r2SCAN with independent particles and HSE06's gap run on anosovite-type Ta3N5 finished: electronic permittivity by independent particles = 8.53, spread of the onset of absorption between polarisations = 0.68 eV, limiting solar efficiency of a film 500 nm thick = 11.5 %, absorption coefficient at 589 nm = 0.00 per μm
r2SCAN with independent particles and HSE06's gap run on Ca2SnO4 (Pbam, orthorhombic), gap: HSE06, wavelength: 589, thickness: 500 finished: electronic permittivity by independent particles = 3.48
an independent-particle absorption spectrum (r2SCAN, shifted to HSE06's gap) run on ThO2 (Fm-3m, cubic) finished: electronic permittivity by independent particles = 4.17, long-wave birefringence by independent particles = 0.000, long-wave refractive index by independent particles = 2.04, birefringence at 589 nm, if that lies below the direct gap = 0.000, refractive index at 589 nm, if that lies below the direct gap = 2.07, spread of the onset of absorption between polarisations = 0.00 eV; vs experimental value: electronic permittivity = 4.3 (square of refractive index above lattice frequencies), refractive index = 2.17 (at 589 nm)
r2SCAN with independent particles and HSE06's gap run on SrZnO2 (Pnma) finished: electronic permittivity by independent particles = 3.60, Abbe number = 30.8, spread of the onset of absorption between polarisations = 0.27 eV, absorption coefficient at 589 nm = 0.00 per μm
r2SCAN with independent particles and r2SCAN's gap run on chalcopyrite ZnSiSb2 finished: electronic permittivity by independent particles = 14.54, spread of the onset of absorption between polarisations = 0.09 eV
r2SCAN with independent particles and r2SCAN's gap run on SrGaSbO (P6_3mc, hexagonal) finished: electronic permittivity by independent particles = 8.42, spread of the onset of absorption between polarisations = 1.28 eV
r2SCAN with independent particles and G0W0's gap run on KTaMoO6 (Cmm2, orthorhombic) finished: electronic permittivity by independent particles = 4.70, Abbe number = 19.8, spread of the onset of absorption between polarisations = 0.33 eV, absorption coefficient at 285 nm = 1.74 per μm
r2SCAN+rVV10 with independent particles and HSE06's gap run on K2TeI2Cl4 (Pnnm, orthorhombic) finished: electronic permittivity by independent particles = 4.52, spread of the onset of absorption between polarisations = 0.66 eV, limiting solar efficiency of a film 500 nm thick = 12.8 %, absorption coefficient at 589 nm = 0.00 per μm
r2SCAN+rVV10 with independent particles and HSE06's gap run on Li8Ta2O5F4 (P2/m, monoclinic) finished: electronic permittivity by independent particles = 4.38, Abbe number = 8.5, spread of the onset of absorption between polarisations = 2.46 eV, limiting solar efficiency of a film 500 nm thick = 5.6 %, absorption coefficient at 589 nm = 0.00 per μm
r2SCAN with independent particles and HSE06's gap run on CsRbBr6 (I422, tetragonal) finished: electronic permittivity by independent particles = 4.42, spread of the onset of absorption between polarisations = 1.99 eV, limiting solar efficiency of a film 500 nm thick = 3.4 %, absorption coefficient at 589 nm = 0.00 per μm
r2SCAN+rVV10 with independent particles and HSE06's gap run on delafossite CuGaO2 (R-3m) finished: electronic permittivity by independent particles = 4.59, spread of the onset of absorption between polarisations = 0.05 eV, limiting solar efficiency of a film 500 nm thick = 0.0 %, absorption coefficient at 589 nm = 0.00 per μm
r2SCAN with independent particles and HSE06's gap run on InGaSe2 (R3m, rhombohedral), gap: HSE06, wavelength: 821, thickness: 500 finished: electronic permittivity by independent particles = 7.05
r2SCAN+rVV10 with independent particles and HSE06's gap run on antifluorite K2S finished: electronic permittivity by independent particles = 3.08, Abbe number = 14.6, spread of the onset of absorption between polarisations = 0.00 eV, absorption coefficient at 589 nm = 0.00 per μm
r2SCAN+rVV10 with independent particles and HSE06's gap run on KAgSe (P63/mmc) finished: electronic permittivity by independent particles = 6.13, spread of the onset of absorption between polarisations = 1.78 eV, limiting solar efficiency of a film 500 nm thick = 32.7 %, absorption coefficient at 589 nm = 8.75 per μm
r2SCAN+rVV10 with independent particles and HSE06's gap run on LiCaTeI (P4/mmm, tetragonal) finished: electronic permittivity by independent particles = 4.90, Abbe number = 12.7, spread of the onset of absorption between polarisations = 1.39 eV, limiting solar efficiency of a film 500 nm thick = 4.4 %, absorption coefficient at 589 nm = 0.00 per μm
r2SCAN+rVV10 with independent particles and HSE06's gap run on NaNbTe2 (P6_3/mmc, hexagonal), gap: HSE06, wavelength: 1064, thickness: 500 finished: electronic permittivity by independent particles = 13.29
an independent-particle absorption spectrum (r2SCAN, shifted to HSE06's gap) run on Na5HfAs3 (P21/c) finished: electronic permittivity by independent particles = 6.75, long-wave birefringence by independent particles = 0.039, long-wave refractive index by independent particles = 2.60, spread of the onset of absorption between polarisations = 0.81 eV, theoretical height of the onset of absorption above the band gap = 0.20 eV
r2SCAN with independent particles and HSE06's gap run on K2In2SiS4 (P2_1, monoclinic) finished: electronic permittivity by independent particles = 5.36, spread of the onset of absorption between polarisations = 0.22 eV, limiting solar efficiency of a film 500 nm thick = 11.7 %, absorption coefficient at 589 nm = 0.00 per μm
r2SCAN with independent particles and HSE06's gap run on HfZrO2Se2 (P4mm) finished: electronic permittivity by independent particles = 7.35, spread of the onset of absorption between polarisations = 0.49 eV, limiting solar efficiency of a film 500 nm thick = 11.2 %, absorption coefficient at 589 nm = 0.00 per μm
r2SCAN+rVV10 with independent particles and HSE06's gap run on Cs2Te3 (Immm) finished: electronic permittivity by independent particles = 8.94, spread of the onset of absorption between polarisations = 0.89 eV, limiting solar efficiency of a film 500 nm thick = 12.7 %
r2SCAN with independent particles and r2SCAN's gap run on Y4N2Te3 (C2/m, monoclinic) finished: electronic permittivity by independent particles = 8.51, spread of the onset of absorption between polarisations = 1.05 eV
r2SCAN+rVV10 with independent particles and r2SCAN+rVV10's gap run on Na4SrP2 (R-3m, rhombohedral) finished: electronic permittivity by independent particles = 7.05, spread of the onset of absorption between polarisations = 0.09 eV
r2SCAN+rVV10 with independent particles and r2SCAN+rVV10's gap run on SrCaSi (Pnma) finished: electronic permittivity by independent particles = 13.21, spread of the onset of absorption between polarisations = 0.76 eV
r2SCAN with independent particles and HSE06's gap run on TiO(SO4) (Pnma, orthorhombic) finished: electronic permittivity by independent particles = 3.43, Abbe number = 17.2, spread of the onset of absorption between polarisations = 0.43 eV, absorption coefficient at 589 nm = 0.00 per μm